DFT results

tetragonal MgF₂ (110) on cubic InSb (110) | r²SCAN+rVV10 | work of separation 0.562 J/m² | shortest distance across 2.39 Å | interface dipole 0.332 eV
delafossite PtCoO₂ (011̄2) on half-Heusler TaRuSb (110) | r²SCAN+rVV10 (remark: this method failed a lab check: work of separation) | work of separation 3.04 J/m²
cubic TiPtSn (100) on cubic SnF₃ (100) | r²SCAN+rVV10 | work of separation 0.894 J/m² | shortest distance across 2.02 Å | interface dipole -0.750 eV
zircon-type ZrSiO₄ (110) on cubic SnTe (100) | r²SCAN+rVV10 | work of separation 0.332 J/m² | shortest distance across 2.79 Å | interface dipole 0.0224 eV
hexagonal CdSe (112̄0) on zinc-blende BN (110) | r²SCAN+rVV10 | work of separation 0.370 J/m² | shortest distance across 2.33 Å | interface dipole -0.652 eV
rhombohedral KPrS₂ (101̄4) on hexagonal MoTe₂ (0001) | r²SCAN+rVV10 | work of separation 0.336 J/m² | shortest distance across 3.66 Å | interface dipole -0.161 eV
Cmcm Y3Ge4(001) on Cmc21 Ge2ON2(110), fit 2 | r²SCAN+rVV10 (remark: this method failed a lab check: work of separation) | work of separation 2.26 J/m²
P21/c Sr2B2O5(001) on Pca21 Bi2MoO6(100) | r²SCAN+rVV10 | work of separation 0.956 J/m² | shortest distance across 2.18 Å | interface dipole -1.98 eV
cubic Li₂AgSb (100) on tetragonal SnO₂ (110), lattice match 2 | r²SCAN+rVV10 | work of separation 1.68 J/m² | shortest distance across 1.88 Å | interface dipole -2.94 eV
tetragonal AgInS₂ (101) on monoclinic Ba₂ZnO₃ (010) | r²SCAN+rVV10 | work of separation 0.738 J/m² | shortest distance across 2.02 Å | interface dipole 2.51 eV
Pm-3m SmRh(100) on Fd-3m ZrMo2(100) | r²SCAN+rVV10 | work of separation 5.11 J/m² | shortest distance across 2.47 Å | contact potential 0.730 eV
R-3c CaCO3(10-14) on Pna21 CdP2(100) | r²SCAN+rVV10 | work of separation 0.601 J/m² | shortest distance across 2.31 Å | interface dipole -0.437 eV
tetragonal CuMnAs (001) on hexagonal Mg (101̄0), lattice match 4 | r²SCAN+rVV10 | work of separation 2.54 J/m² | shortest distance across 2.55 Å | contact potential 1.30 eV
Fe (110) coating on GeO₂ (101) (rutile type) | r²SCAN+rVV10 (remark: this method failed a lab check: a work of adhesion's change between two substrates) | work of separation 2.66 J/m² | work of adhesion (at most twice the metal's surface energy) 2.66 J/m² | contact angle 93.6 degrees
hexagonal CaIn₂P₂ (101̄0) on cubic GeTe (100) | r²SCAN+rVV10 | work of separation 0.464 J/m² | shortest distance across 2.93 Å | interface dipole -0.247 eV
C49 ZrSi₂ (010) on fcc Cu (100) | r²SCAN+rVV10 | work of separation 4.22 J/m² | shortest distance across 2.38 Å | contact potential -0.164 eV
P63/mmc K3P(10-10) on P63mc ZnO(11-20) | r²SCAN+rVV10 | work of separation 0.834 J/m² | shortest distance across 2.34 Å | interface dipole -2.37 eV
P4/mmm TiAl(110) on R-3m NaInS2(10-14) | r²SCAN+rVV10 (remark: this method failed a lab check: work of separation) | work of separation 1.51 J/m²
orthorhombic Nb₂B₃ (010) on rhombohedral BaSiF₆ (101̄0) | r²SCAN+rVV10 (remark: this method failed a lab check: work of separation) | work of separation 0.542 J/m²
CuPd (110) coating on scheelite-structured BaWO₄ (001) | r²SCAN+rVV10 (remark: this method failed a lab check: a work of adhesion's change between two substrates) | work of separation 0.680 J/m² | work of adhesion (at most twice the metal's surface energy) 0.683 J/m² | contact angle 131 degrees
Au(111) on Li3PO4(110) (lithiophosphate structure) | r²SCAN+rVV10 (remark: this method failed a lab check: a work of adhesion's change between two substrates) | work of separation 0.430 J/m² | work of adhesion (at most twice the metal's surface energy) 0.432 J/m² | contact angle 130 degrees
orthorhombic CsCuO (100) on matlockite-type BaHCl (001) | r²SCAN+rVV10 | work of separation 0.355 J/m² | shortest distance across 2.86 Å | interface dipole -1.67 eV
orthorhombic Y₃Ge₄ (001) on hexagonal LiO (0001) | r²SCAN+rVV10 (remark: this method failed a lab check: work of separation) | work of separation 5.14 J/m²
face-centered cubic Pt (100) on orthorhombic Sr₂Ta₂O₇ (010), lattice match 2 | r²SCAN+rVV10 (remark: this method failed a lab check: work of separation) | work of separation 0.865 J/m²
body-centered cubic Nb (110) on hexagonal Na₃As (0001) | r²SCAN+rVV10 (remark: this method failed a lab check: work of separation) | work of separation 1.10 J/m²
tetragonal BaS₃ (100) on hexagonal MoSe₂ (0001) | r²SCAN+rVV10 | work of separation 0.252 J/m² | shortest distance across 3.06 Å | interface dipole -0.0317 eV
orthorhombic Ag₂GeO₃ (001) on trigonal SiO₂ (011̄1), lattice match 2 | r²SCAN+rVV10 | work of separation 1.58 J/m² | shortest distance across 1.62 Å | interface dipole 0.608 eV
P42/mnm GeO2(110) on R3m BaTiO3(11-20) | r²SCAN+rVV10 | work of separation 0.724 J/m² | shortest distance across 1.77 Å | interface dipole 1.88 eV
orthorhombic GdAlO₃ (001) on cubic K₂Se (110), lattice match 2 | r²SCAN+rVV10 | work of separation 0.886 J/m² | shortest distance across 2.54 Å | interface dipole 1.81 eV
rhombohedral CsICl₂ (112̄0) on cubic Si (100), lattice match 3 | r²SCAN+rVV10 | work of separation 1.26 J/m² | shortest distance across 2.08 Å | interface dipole 0.523 eV
P42/mnm MoO2(001) on Im-3m W(100) | r²SCAN+rVV10 | work of separation 4.56 J/m² | shortest distance across 1.84 Å | contact potential 0.153 eV
P63/mmc Re(10-11) on P-3c1 Mg4Nb2O9(0001) | r²SCAN+rVV10 (remark: this method failed a lab check: work of separation) | work of separation 1.71 J/m²